| Compound | Space group | Case | Method | Remark | ΔE_f [eV] |
|---|---|---|---|---|---|
| Al₂PdIr₂FeTi₂ | P4̄m2 | neutral antisite titanium on the iridium sublattice (TiIr) (14-fold site), 32-site supercell, all Δμ = 0 relative to the elemental phases | DFT-r2SCAN | doubtful | 1.88 |